At the DD-r²SCAN level, a Zn–Sn defect pair (Zn_Si–Sn_Si) in c-silicon (net spin moment: 0 μB for charge 0, 1 μB for charge -1) (remark: such barriers missed their lab check, and real ones can be far lower) shows a Marcus electron-capture barrier, q = 0 of 1.16 eV and an activation barrier for capture of a hole at charge -1, Marcus model of 0.28 eV.
According to HISS, the C interstitial in zinc-blende gallium arsenide [F-43m] (net spin moment: 2 μB for charge 0, 1 μB for charge -1) (remark: the spin is unsure; other motions may carry the capture; one vibration describes it poorly; such barriers missed their lab check, and real ones can be far lower) has an activation barrier for capture of a hole at charge -1, Marcus model of 0.36 eV.
According to HISS, a H–Ti defect pair (H_i–Ti_Si) in beta-silicon nitride (spin magnetic moments of 0 and 1 μB in charge states +1 and 0, respectively, metastable in charge state 0) (remark: such barriers missed their lab check, and real ones can be far lower) has a Marcus electron-capture barrier, q = +1 of 2.27 eV, a ΔEb for hole capture, q = 0 (classical, from potential energy curves along the configuration coordinate) of 1.26 eV and an activation barrier for capture of a hole at charge 0, Marcus model of 1.15 eV.
At the r2SCAN level, a N–N defect pair (N_O–N_O) in monoclinic hafnium oxide (4-fold Hf-coordinated O site (mean distance 2.20 Å) and 4-fold Hf-coordinated O site (mean distance 2.20 Å), total magnetic moment 0 μB for q = 0 and 1 μB for q = -1, metastable configuration for q = 0) (remark: one charge is never the lowest (negative U); a lower electronic state was found; the carrier changes its orbital on the way; such barriers missed their lab check, and real ones can be far lower) shows a Marcus electron-capture barrier, q = 0 of 0.02 eV.
At the r2SCAN level, a vacancy–Ga defect pair (V_Al–Ga_Al) in w-aluminum nitride (spin magnetic moments of 1 and 0 μB in charge states -2 and -3, respectively, metastable in charge state -2) (remark: the carrier moves to other atoms on the way, and a lower barrier may exist; such barriers missed their lab check, and real ones can be far lower) shows an activation barrier for capture of a hole at charge -3, Marcus model of 1.38 eV.
At the r2SCAN level, a Mn–F defect pair (Mn_Ga–F_N) in wurtzite gallium nitride (net spin moment: 4 μB for charge 0, 5 μB for charge -1) (remark: one charge is never the lowest (negative U); may be a broken-symmetry spin state; it has rearranged away from the named sites; from an extrapolated curve; such barriers missed their lab check, and real ones can be far lower) shows a Marcus electron-capture barrier, q = 0 of 0.24 eV and an activation barrier for capture of a hole at charge -1, Marcus model of 0.45 eV.
According to HISS, Mg on Ga's site next to a vacancy of Ga in beta-Ga2O3 [C2/m] (on the Ga site with 4 O neighbours at a mean 1.84 Å and the Ga site with 6 O neighbours at a mean 2.00 Å, net spin 1 μB at charge +1 and 2 μB at charge 0, in a metastable form at charge +1 and 0) (remark: the same atoms are lower as another defect; may be a broken-symmetry spin state; one charge is never the lowest (negative U); the pair isn't bound at some charges; the host also self-traps holes; such barriers missed their lab check, and real ones can be far lower) has an activation barrier for capture of a hole at charge 0, Marcus model of 0.02 eV.
According to r2SCAN, an Au dopant on a Sn site in rutile tin dioxide [P4_2/mnm] (net spin moment: 0 μB for charge +1, 1 μB for charge 0) (remark: the carrier changes its orbital on the way; such barriers missed their lab check, and real ones can be far lower) has a Marcus electron-capture barrier, q = +1 of 0.04 eV, a ΔEb for hole capture, q = 0 (classical, from potential energy curves along the configuration coordinate) of 0.01 eV and an activation barrier for capture of a hole at charge 0, Marcus model of 0.01 eV.
At the HSE06 level, an Au dopant on a Hf site in HZO [Pc] (net spin moment: 0 μB for charge -3, 1 μB for charge -4) (remark: it has rearranged away from the named sites; one charge is never the lowest (negative U); the host also self-traps holes; from an extrapolated curve; such barriers missed their lab check, and real ones can be far lower) shows an activation barrier for capture of a hole at charge -4, Marcus model of 2.30 eV.
At the r2SCAN level, N on O's site next to interstitial F in alpha-quartz SiO2 [P3221] (net spin 1 μB at charge -1 and 0 μB at charge -2) (remark: it has rearranged away from the named sites; the pair isn't bound at some charges; other motions may carry the capture; one vibration describes it poorly; such barriers missed their lab check, and real ones can be far lower) shows an activation barrier for capture of a hole at charge -2, Marcus model of 0.49 eV.
According to r2SCAN, a vacancy–F defect pair (V_C–F_C) in 4H-silicon carbide (both on k sites of C, spin moment 1 μB in charge state +2 and 0 μB in charge state +1, metastable in charge state +1) (remark: such barriers missed their lab check, and real ones can be far lower) has a Marcus electron-capture barrier, q = +2 of 0.73 eV, a ΔEb for hole capture, q = +1 (classical, from potential energy curves along the configuration coordinate) of 0.23 eV and an activation barrier for capture of a hole at charge +1, Marcus model of 0.13 eV.
At the DD-r²SCAN level, C on O's site in hexagonal La2O3 [P-3m1] (net spin 1 μB at charge +3 and 2 μB at charge +2, in a metastable form at charge +2) (remark: one charge is never the lowest (negative U); such barriers missed their lab check, and real ones can be far lower) shows a Marcus electron-capture barrier, q = +3 of 0.03 eV.
At the HSE06 level, the Ta interstitial in α-alumina (spin magnetic moments of 0 and 1 μB in charge states +3 and +2, respectively, metastable in charge state +2) (remark: one charge is never the lowest (negative U); it has rearranged away from the named sites; such barriers missed their lab check, and real ones can be far lower) shows a Marcus electron-capture barrier, q = +3 of 0.52 eV.
According to r2SCAN, a Tc dopant on a Cd site in sphalerite-type cadmium telluride (net spin moment: 4 μB for charge +1, 5 μB for charge 0) (remark: the spin is unsure; from an extrapolated curve; such barriers missed their lab check, and real ones can be far lower) has a Marcus electron-capture barrier, q = +1 of 0.59 eV, a ΔEb for hole capture, q = 0 (classical, from potential energy curves along the configuration coordinate) of 0.00 eV and an activation barrier for capture of a hole at charge 0, Marcus model of 0.00 eV.
According to r2SCAN, an Os dopant on a Ti site in tetragonal strontium titanate [I4/mcm] (net spin moment: 1 μB for charge +3, 2 μB for charge +2) (remark: the carrier changes its orbital on the way; depends on the cell's size; may include a distortion of the host itself; such barriers missed their lab check, and real ones can be far lower) has a Marcus electron-capture barrier, q = +3 of 0.30 eV, a ΔEb for hole capture, q = +2 (classical, from potential energy curves along the configuration coordinate) of 0.00 eV and an activation barrier for capture of a hole at charge +2, Marcus model of 0.00 eV.
At the HSE06 level, a Mn dopant on an Y site in cubic yttrium oxide (6-fold O-coordinated Y site, mean distance 2.28 Å, total magnetic moment 4 μB for q = +2 and 3 μB for q = +1) (remark: the same atoms are lower as another defect; the host also self-traps holes; from an extrapolated curve; such barriers missed their lab check, and real ones can be far lower) shows an activation barrier for capture of a hole at charge +1, Marcus model of 0.21 eV.